At the HSE06 + spin-orbit coupling level, electrons in RbLaS2 [R-3m] shows a thermopower S with 1e+18 carriers/cm³ at 600 K of -632 μV K⁻¹, a thermopower S with 1e+19 carriers/cm³ at 600 K of -434 μV K⁻¹, a thermopower S with 1e+20 carriers/cm³ at 600 K of -242 μV K⁻¹ and a thermopower S with 1e+21 carriers/cm³ at 600 K of -86 μV K⁻¹.

At the r2SCAN + spin-orbit coupling level, holes in Ba4Ti3O10 [Fmm2] shows a thermopower S with 1e+18 carriers/cm³ at 600 K of 814 μV K⁻¹, a thermopower S with 1e+19 carriers/cm³ at 600 K of 616 μV K⁻¹, a thermopower S with 1e+20 carriers/cm³ at 600 K of 417 μV K⁻¹ and a thermopower S with 1e+21 carriers/cm³ at 600 K of 215 μV K⁻¹.

At the HSE06 + spin-orbit coupling level, p-type carriers in CaRh₂O₄ [Pnma, no. 62] (remark: The holes are so heavy that they may hop rather than move in bands, which the calculation assumes) shows a thermopower S with 1e+18 carriers/cm³ at 600 K of 825 μV K⁻¹, a thermopower S with 1e+19 carriers/cm³ at 600 K of 626 μV K⁻¹, a thermopower S with 1e+20 carriers/cm³ at 600 K of 428 μV K⁻¹ and a thermopower S with 1e+21 carriers/cm³ at 600 K of 233 μV K⁻¹.

According to HSE06 + spin-orbit coupling, p-type carriers in Rb₄Mg₃H₁₀ [Cmce, no. 64] has a thermopower S with 1e+18 carriers/cm³ at 600 K of 715 μV K⁻¹, a thermopower S with 1e+19 carriers/cm³ at 600 K of 517 μV K⁻¹, a thermopower S with 1e+20 carriers/cm³ at 600 K of 320 μV K⁻¹ and a thermopower S with 1e+21 carriers/cm³ at 600 K of 136 μV K⁻¹.

According to r2SCAN + spin-orbit coupling, electrons in C4H5AgN4S2 [P-1] has a thermopower S with 1e+18 carriers/cm³ at 600 K of -720 μV K⁻¹, a thermopower S with 1e+19 carriers/cm³ at 600 K of -521 μV K⁻¹, a thermopower S with 1e+20 carriers/cm³ at 600 K of -322 μV K⁻¹ and a thermopower S with 1e+21 carriers/cm³ at 600 K of -117 μV K⁻¹.

According to r2SCAN + spin-orbit coupling, holes in 2H-CuAlO2 [P63/mmc] has a thermopower S with 1e+18 carriers/cm³ at 600 K of 898 μV K⁻¹, a thermopower S with 1e+19 carriers/cm³ at 600 K of 700 μV K⁻¹, a thermopower S with 1e+20 carriers/cm³ at 600 K of 502 μV K⁻¹ and a thermopower S with 1e+21 carriers/cm³ at 600 K of 300 μV K⁻¹.

At the r2SCAN + spin-orbit coupling level, negative charge carriers (e⁻) in La₂MgO₄ [I4/mmm, no. 139] shows a thermopower S with 1e+18 carriers/cm³ at 600 K of -513 μV K⁻¹, a thermopower S with 1e+19 carriers/cm³ at 600 K of -317 μV K⁻¹ and a thermopower S with 1e+20 carriers/cm³ at 600 K of -138 μV K⁻¹.

According to HSE06 + spin-orbit coupling, negative charge carriers (e⁻) in BaCu₂P₂S₆ [P1̄, no. 2] has a thermopower S with 1e+18 carriers/cm³ at 600 K of -660 μV K⁻¹, a thermopower S with 1e+19 carriers/cm³ at 600 K of -462 μV K⁻¹, a thermopower S with 1e+20 carriers/cm³ at 600 K of -268 μV K⁻¹ and a thermopower S with 1e+21 carriers/cm³ at 600 K of -97 μV K⁻¹.

According to HSE06 + spin-orbit coupling, p-type carriers in Al₂SnO₄ [Ama2, no. 40] has a thermopower S with 1e+18 carriers/cm³ at 600 K of 788 μV K⁻¹, a thermopower S with 1e+19 carriers/cm³ at 600 K of 590 μV K⁻¹, a thermopower S with 1e+20 carriers/cm³ at 600 K of 392 μV K⁻¹ and a thermopower S with 1e+21 carriers/cm³ at 600 K of 199 μV K⁻¹.

According to HSE06 + spin-orbit coupling, p-type carriers in La₂Bi₂Ti₃O₁₂ [I4/mmm, no. 139] has a thermopower S with 1e+18 carriers/cm³ at 600 K of 776 μV K⁻¹, a thermopower S with 1e+19 carriers/cm³ at 600 K of 578 μV K⁻¹, a thermopower S with 1e+20 carriers/cm³ at 600 K of 382 μV K⁻¹ and a thermopower S with 1e+21 carriers/cm³ at 600 K of 201 μV K⁻¹.

According to HSE06 + spin-orbit coupling, negative charge carriers (e⁻) in ScNbPt₂Sn₂ [Pmn2₁, no. 31] has a thermopower S with 1e+18 carriers/cm³ at 600 K of -644 μV K⁻¹, a thermopower S with 1e+19 carriers/cm³ at 600 K of -447 μV K⁻¹, a thermopower S with 1e+20 carriers/cm³ at 600 K of -257 μV K⁻¹ and a thermopower S with 1e+21 carriers/cm³ at 600 K of -113 μV K⁻¹.

According to HSE06 + spin-orbit coupling, negative charge carriers (e⁻) in Ag₂GeS₃ [Imm2, no. 44] has a thermopower S with 1e+18 carriers/cm³ at 600 K of -395 μV K⁻¹, a thermopower S with 1e+19 carriers/cm³ at 600 K of -211 μV K⁻¹ and a thermopower S with 1e+20 carriers/cm³ at 600 K of -110 μV K⁻¹.